{"formula": "monoclinic CoGe", "case": "r2SCAN structure, axes b < c < a", "xc": "PBEsol", "Fermi velocity averaged over the Fermi surface [×10⁵ m/s]": 4.49}
{"formula": "CrB-type ZrNi", "case": "r2SCAN structure, axes a < c < b", "xc": "PBEsol", "remark": "the lattice has imaginary phonons at 295 K in one or more functionals", "Fermi velocity averaged over the Fermi surface [×10⁵ m/s]": 4.03}
{"formula": "Sn4 Zr5", "sg": "P6₃/mcm", "case": "r2SCAN structure", "xc": "PBEsol", "Fermi velocity averaged over the Fermi surface [×10⁵ m/s]": 3.66}
{"formula": "LaRhSi", "sg": "P213", "case": "r2SCAN structure", "xc": "HSE06", "Fermi velocity averaged over the Fermi surface [×10⁵ m/s]": 4.93}
{"formula": "Nb1 P1 Se1", "sg": "Immm", "case": "r2SCAN structure, axes a < b < c", "xc": "r2SCAN", "Fermi velocity averaged over the Fermi surface [×10⁵ m/s]": 4.37}
{"formula": "Cs1 O6 Te2", "sg": "Fd-3m", "case": "r2SCAN structure", "xc": "LAK", "remark": "its Fermi surface is small, so slight doping could change this greatly", "Fermi velocity averaged over the Fermi surface [×10⁵ m/s]": 6.37}
{"formula": "YNi2Ge2", "sg": "I4/mmm", "case": "r2SCAN structure", "xc": "r²SCAN+SOC", "Fermi velocity averaged over the Fermi surface [×10⁵ m/s]": 5.43}
{"formula": "B4 V1 Y1", "sg": "Pbam", "case": "r2SCAN structure, axes c < a < b", "xc": "HSE06", "Fermi velocity averaged over the Fermi surface [×10⁵ m/s]": 3.74}
{"formula": "B2 Ca1 Rh2", "sg": "Fddd", "case": "r2SCAN structure, axes a < b < c", "xc": "r2SCAN", "Fermi velocity averaged over the Fermi surface [×10⁵ m/s]": 4.77}
{"formula": "Ag1 Ca1", "sg": "Cmcm", "case": "r2SCAN structure, axes a < c < b", "xc": "PBEsol", "Fermi velocity averaged over the Fermi surface [×10⁵ m/s]": 6.74}
{"formula": "Chevrel-phase YMo₆Se₈", "case": "r2SCAN structure", "xc": "LAK", "Fermi velocity averaged over the Fermi surface [×10⁵ m/s]": 1.50}
{"formula": "anyuiite (AuPb₂)", "case": "r2SCAN structure", "xc": "r²SCAN+SOC", "Fermi velocity averaged over the Fermi surface [×10⁵ m/s]": 8.30}